According to HSE06, an iron dopant on a hafnium site (FeHf) in m-hafnium(IV) oxide (charge -1, spin 5/2, about C1 symmetry, nucleus: O with 2 Hf at 2.02 to 2.03 Å and 1 Fe at 2.06 Å, 2.06 Å from the atom with the most spin) has an isotropic ¹⁷O hyperfine constant A_iso of -11.2 MHz, an A_dip(¹⁷O) (A∥ = A_iso + 2A_dip) of -3.63 MHz, an oxygen-17 quadrupole coupling constant (QCC) of -1.17 MHz, an asymmetry parameter η of 0.84, a Voronoi spin population of the atom of 0.120 electrons and a PAW-sphere s spin population of the atom of 0.007 electrons.

According to HSE06, a fluorine interstitial defect (F_i) in α-quartz silicon(IV) oxide (P3221, no. 154) (charge 0, spin 1/2, about C1 symmetry, nucleus: O with 2 Si at 1.61 to 1.62 Å, 2.21 Å from the atom with the most spin) has an isotropic ¹⁷O hyperfine constant A_iso of -73.1 MHz, an A_dip(¹⁷O) (A∥ = A_iso + 2A_dip) of -23.8 MHz, an oxygen-17 quadrupole coupling constant (QCC) of -5.20 MHz, an asymmetry parameter η of 0.50, a Voronoi spin population of the atom of 0.136 electrons and a PAW-sphere s spin population of the atom of 0.010 electrons.

According to DD-PBE0 on HSE06 geometries, the vacancy–carbon complex (VAl–CAl) in alpha-aluminum(III) oxide (charge 0, spin 1, about C1 symmetry, nucleus: O with 4 Al at 1.85 to 2.07 Å, 2.45 Å from the atom with the most spin) (remark: the ground state is unsure) has an isotropic ¹⁷O hyperfine constant A_iso of -10.5 MHz, an A_dip(¹⁷O) (A∥ = A_iso + 2A_dip) of -9.79 MHz and a Voronoi spin population of the atom of 0.109 electrons.

According to HSE06, Fe on Ti's site in rutile TiO2 (P42/mnm) (charge +2, spin 2, about Cs symmetry, nucleus: O with 1 Fe at 1.90 Å and 2 Ti at 1.95 to 2.00 Å, 1.9 Å from the atom with the most spin, mean of 2 alike) has an isotropic ¹⁷O hyperfine constant A_iso of -2.55 MHz, an A_dip(¹⁷O) (A∥ = A_iso + 2A_dip) of 3.24 MHz, an oxygen-17 quadrupole coupling constant (QCC) of -4.72 MHz, an asymmetry parameter η of 0.50, a Voronoi spin population of the atom of 0.041 electrons and a PAW-sphere s spin population of the atom of 0.001 electrons.

At the HSE06 level, Si on Hf's site in HfZrO4 (Pc) (polar orthorhombic phase, Hf and Zr in alternate (001) planes, charge +1, spin 1/2, about C1 symmetry, nucleus: O with 1 Si at 1.62 Å, 1 Zr at 2.33 Å and 1 Hf at 2.35 Å, 2.95 Å from the atom with the most spin) shows an isotropic ¹⁷O hyperfine constant A_iso of -3.19 MHz, an A_dip(¹⁷O) (A∥ = A_iso + 2A_dip) of -2.45 MHz, an oxygen-17 quadrupole coupling constant (QCC) of -4.06 MHz, an asymmetry parameter η of 0.71, a Voronoi spin population of the atom of 0.013 electrons and a PAW-sphere s spin population of the atom of 0.001 electrons.

According to r2SCAN on HSE06 geometries, a vacant oxygen site (VO) in monoclinic zirconium(IV) oxide (charge +1, spin 1/2, on the O site with 3 Zr at a mean 2.09 Å, about C1 symmetry, nucleus: O with 4 Zr at 2.12 to 2.36 Å, 4.43 Å from the atom with the most spin) (remark: in a test radical the isotropic part was over 25% off the all-electron value) has an isotropic ¹⁷O hyperfine constant A_iso of -8.94 MHz and an A_dip(¹⁷O) (A∥ = A_iso + 2A_dip) of -3.90 MHz.

According to r2SCAN on HSE06 geometries, the oxygen self-interstitial (O_i) in hexagonal lanthanum sesquioxide (P-3m1, no. 164) (charge -1, spin 1/2, about C2h symmetry, nucleus: O with 4 La at 2.35 to 2.41 Å and 1 O at 2.47 Å, 2.47 Å from the atom with the most spin, mean of 2 alike) (remark: this charge is never the stable one; in a test radical the isotropic part was over 25% off the all-electron value) has an isotropic ¹⁷O hyperfine constant A_iso of -26.3 MHz and an A_dip(¹⁷O) (A∥ = A_iso + 2A_dip) of -20.5 MHz.

At the HSE06 level, a vacant germanium site (VGe) in hexagonal germanium(IV) oxide (charge -1, spin 1/2, about C1 symmetry, nucleus: O with 1 Ge at 1.77 Å, with the most spin) (remark: this charge is never the stable one) shows an isotropic ¹⁷O hyperfine constant A_iso of -35.9 MHz, an A_dip(¹⁷O) (A∥ = A_iso + 2A_dip) of -139 MHz, an oxygen-17 quadrupole coupling constant (QCC) of -14.8 MHz, an asymmetry parameter η of 0.86, a Voronoi spin population of the atom of 0.960 electrons and a PAW-sphere s spin population of the atom of 0.012 electrons.

According to HSE06, a magnesium dopant on an indium site (MgIn) in c-diindium trioxide (charge +1, spin 1, on the In site with 6 O at a mean 2.19 Å, about C1 symmetry, nucleus: O with 1 Mg at 2.06 Å and 2 In at 2.26 to 2.28 Å, 3.08 Å from the atom with the most spin) (remark: a lower, rearranged state exists) has an isotropic ¹⁷O hyperfine constant A_iso of -25.2 MHz, an A_dip(¹⁷O) (A∥ = A_iso + 2A_dip) of -52.3 MHz, an oxygen-17 quadrupole coupling constant (QCC) of -11.7 MHz, an asymmetry parameter η of 0.15, a Voronoi spin population of the atom of 0.699 electrons and a PAW-sphere s spin population of the atom of 0.011 electrons.

At the HSE06 level, the vacancy–hafnium complex (VZn–HfIn) in indium gallium zinc oxide (InGaZnO4) (P2/m, no. 10) (Ga and Zn ordered in rows, charge 0, spin 1/2, on the In site with 6 O at a mean 2.19 Å, about C1 symmetry, nucleus: O with 2 Ga at 1.86 to 2.18 Å and 2 Zn at 2.01 to 2.02 Å, 2.53 Å from the atom with the most spin) (remark: this charge is never the stable one) shows an isotropic ¹⁷O hyperfine constant A_iso of -13.0 MHz, an A_dip(¹⁷O) (A∥ = A_iso + 2A_dip) of -14.4 MHz, an oxygen-17 quadrupole coupling constant (QCC) of -2.81 MHz, an asymmetry parameter η of 0.27, a Voronoi spin population of the atom of 0.079 electrons and a PAW-sphere s spin population of the atom of 0.002 electrons.

At the DD-PBE0 on HSE06 geometries level, a vacancy of Mg next to a vacancy of O in MgO (Fm-3m) (charge +1, spin 1/2, about C4v symmetry, nucleus: O with 5 Mg at 2.02 to 2.06 Å, 3.07 Å from the atom with the most spin, mean of 4 alike) shows an isotropic ¹⁷O hyperfine constant A_iso of -2.58 MHz, an A_dip(¹⁷O) (A∥ = A_iso + 2A_dip) of -3.08 MHz, an oxygen-17 quadrupole coupling constant (QCC) of -0.87 MHz and a Voronoi spin population of the atom of 0.016 electrons.

At the r2SCAN on HSE06 geometries level, a nickel dopant on a zinc site (NiZn) in wurtzite zinc monoxide (charge +1, spin 3/2, about C3v symmetry, nucleus: O with 4 Zn at 1.96 to 1.98 Å, 4.94 Å from the atom with the most spin, mean of 3 alike) (remark: in a test radical the isotropic part was over 25% off the all-electron value) shows an isotropic ¹⁷O hyperfine constant A_iso of -0.62 MHz and an A_dip(¹⁷O) (A∥ = A_iso + 2A_dip) of -0.42 MHz.

According to DD-PBE0 on HSE06 geometries, As on O's site in β-Ga2O3 (C2/m) (charge +2, spin 1/2, on the O site with 3 Ga at a mean 1.91 Å, about C1 symmetry, nucleus: O with 1 As at 1.83 Å and 2 Ga at 1.93 to 2.13 Å, 1.83 Å from the atom with the most spin) (remark: this charge is never the stable one) has an isotropic ¹⁷O hyperfine constant A_iso of -6.13 MHz, an A_dip(¹⁷O) (A∥ = A_iso + 2A_dip) of -9.85 MHz, an oxygen-17 quadrupole coupling constant (QCC) of -6.46 MHz and a Voronoi spin population of the atom of 0.049 electrons.